Simulation summary

Formula; Symmetry; Theory; Result
Fe₂BaF₇; P-1, triclinic; r2SCAN+U; "average Bader volume per Ba atom 23.6 Å3; average Bader volume per Fe atom 8.4 Å3; average Bader volume per F atom 13.5 Å3"
SnCuRhSc; F-43m, cubic; r2SCAN; "average Bader volume per Sc atom 10.4 Å3; average Bader volume per Rh atom 21.0 Å3; average Bader volume per Cu atom 14.7 Å3; average Bader volume per Sn atom 19.5 Å3"
Cu₂Ba₃; P4/mbm, tetragonal; r2SCAN; "average Bader volume per Ba atom 37.5 Å3; average Bader volume per Cu atom 35.0 Å3"
Ra₃Si₆O₁₂N₂; P-3, trigonal; r2SCAN; "average Bader volume per Ra atom 28.2 Å3; average Bader volume per Si atom 2.9 Å3; average Bader volume per O atom 16.6 Å3; average Bader volume per N atom 15.2 Å3"
Zn₂Fr₆O₅; Cm, monoclinic; r2SCAN+rVV10; "average Bader volume per Fr atom 37.8 Å3; average Bader volume per Zn atom 15.4 Å3; average Bader volume per O atom 18.0 Å3"
WNb₄Ta₅; P4/mmm, tetragonal; r2SCAN; "average Bader volume per Ta atom 17.9 Å3; average Bader volume per Nb atom 17.1 Å3; average Bader volume per W atom 19.6 Å3"
orthorhombic FeCsO₂; -; r2SCAN+U; "average Bader volume per Cs atom 31.3 Å3; average Bader volume per Fe atom 9.5 Å3; average Bader volume per O atom 16.6 Å3"
K2U3O8(TeO3)2; P-1; r2SCAN; "average Bader volume per K atom 20.0 Å3; average Bader volume per U atom 14.5 Å3; average Bader volume per Te atom 20.9 Å3; average Bader volume per O atom 16.4 Å3"
NiTiC; P-62m, hexagonal; r2SCAN; "average Bader volume per Ti atom 8.3 Å3; average Bader volume per Ni atom 10.1 Å3; average Bader volume per C atom 10.5 Å3"
NpPaLiO₆; P-31c, trigonal; r2SCAN; "average Bader volume per Li atom 3.1 Å3; average Bader volume per Pa atom 15.9 Å3; average Bader volume per Np atom 13.8 Å3; average Bader volume per O atom 14.2 Å3"
RuScP; P-62m, hexagonal; r2SCAN; "average Bader volume per Sc atom 9.8 Å3; average Bader volume per Ru atom 17.4 Å3; average Bader volume per P atom 17.4 Å3"
FeK₂Br₄; P-1, triclinic; r2SCAN+U+rVV10; "average Bader volume per K atom 22.0 Å3; average Bader volume per Fe atom 14.2 Å3; average Bader volume per Br atom 42.3 Å3"
C₁₄H₁₀F₆N₆; C2/c, monoclinic; r2SCAN+rVV10; "average Bader volume per C atom 8.1 Å3; average Bader volume per H atom 6.3 Å3; average Bader volume per N atom 13.0 Å3; average Bader volume per F atom 15.2 Å3"
C₉H₁₃NO₁₀; P-1, triclinic; r2SCAN+rVV10; "average Bader volume per C atom 7.9 Å3; average Bader volume per H atom 3.1 Å3; average Bader volume per O atom 16.4 Å3; average Bader volume per N atom 13.3 Å3"
VYF₅; C2/c, monoclinic; r2SCAN+U; "average Bader volume per Y atom 12.3 Å3; average Bader volume per V atom 10.9 Å3; average Bader volume per F atom 16.2 Å3"
CuS₃Br; Pmna, orthorhombic; r2SCAN; "average Bader volume per Cu atom 14.0 Å3; average Bader volume per S atom 22.4 Å3; average Bader volume per Br atom 32.2 Å3"
SnHfSe₃; Pnma, orthorhombic; r2SCAN+rVV10; "average Bader volume per Hf atom 13.2 Å3; average Bader volume per Sn atom 26.5 Å3; average Bader volume per Se atom 31.5 Å3"
EuCsPSe₄; P2₁/m, monoclinic; r2SCAN+rVV10; "average Bader volume per Cs atom 38.7 Å3; average Bader volume per Eu atom 20.8 Å3; average Bader volume per P atom 14.3 Å3; average Bader volume per Se atom 35.2 Å3"
InTl₉Te₆; I4/m, tetragonal; r2SCAN+rVV10; "average Bader volume per Tl atom 28.7 Å3; average Bader volume per In atom 21.2 Å3; average Bader volume per Te atom 37.9 Å3"
Pt₂RhW; I-4m2, tetragonal; r2SCAN; "average Bader volume per W atom 12.9 Å3; average Bader volume per Rh atom 14.1 Å3; average Bader volume per Pt atom 16.2 Å3"
Sn₂Tl₂S₅; C2/c, monoclinic; r2SCAN+rVV10; "average Bader volume per Tl atom 29.4 Å3; average Bader volume per Sn atom 16.4 Å3; average Bader volume per S atom 28.4 Å3"
NpLi₂K₂Te₄; C2/m, monoclinic; r2SCAN+rVV10; "average Bader volume per K atom 23.1 Å3; average Bader volume per Li atom 3.9 Å3; average Bader volume per Np atom 22.4 Å3; average Bader volume per Te atom 52.1 Å3"
AgTi3Se6; R-3; r2SCAN; "average Bader volume per Ag atom 18.9 Å3; average Bader volume per Ti atom 9.8 Å3; average Bader volume per Se atom 29.2 Å3"
Fe₅ZrP₃; Pnma, orthorhombic; r2SCAN; "average Bader volume per Zr atom 13.0 Å3; average Bader volume per Fe atom 10.4 Å3; average Bader volume per P atom 14.9 Å3"